[r2SCAN+SOC] Ni6SiS2 (I4mm), Al substituting for Si, 1 in 4: density of states within about 0.4 eV of the Fermi level = 0.600 states/eV per atom
[MACE-MPA-0 (machine-learned potential)] ZrCo₂As₂ (P4/nmm, #129): bulk modulus = 176 GPa
[PBEsol] Hf3Zr3GaSb2 (P-62m), (10-10) surface, 13.0 Å film: surface energy = 1.8 J/m²
[PBEsol] CuAg5Al9 (C2): volume = 16 Å³ per atom
[HSE06] MgScIrNi (F4̄3m, #216), Au-for-Ir substitution (Au_Ir), sublattice concentration 1/8: density of states within about 0.4 eV of the Fermi level = 0.370 states/eV per atom
[rev-vdW-DF2] TiWMoAl (F-43m), (110) surface, 6.6 Å film: work function = 4.7 eV
[HSE06] Sc3RhGa2 (P4/mmm), (110) surface, 7.0 Å film: density of states within about 0.2 eV of the Fermi level = 0.612 states/eV per atom
[PBEsol] Fe (R3̄m, #166), (0001) surface plane, 19.3-Å-thick slab: calculated band gap = 0.0 eV; vs observed: bulk Fe (Im-3m): band gap 0 eV (a metal, no gap)
[PBEsol] Zn₄Al₃ (P6₃/m, #176), neutral Zn vacancy (V_Zn) (next to 3 Al and 9 Zn), aluminum-rich, 28 atoms/cell (remark: doubtful): formation energy = 0.3 eV
[r2SCAN+D3(BJ)] β-As₂Te₃, Lu-for-Te substitution (Lu_Te) (3-fold site), sublattice concentration 1/21: lattice constant a = 4.061 Å, mean distance from the doped site to its 3 nearest neighbours = 2.965 Å, change in volume per atom = 0.520 %
[vdW-DF-cx] Ir₂PdNi (R3̄m, #166), (112̄0) surface plane, 6.7-Å-thick slab: work function = 4.6 eV
[DSH] LiYB4H16 (P-42m), neutral B vacancy, 44-atom cell: calculated widest gap near the Fermi level = 5.026 eV, calculated gap between filled and empty levels = 3.222 eV, net spin moment of the cell = 1 μB, largest spin moment on one atom = 0.389 μB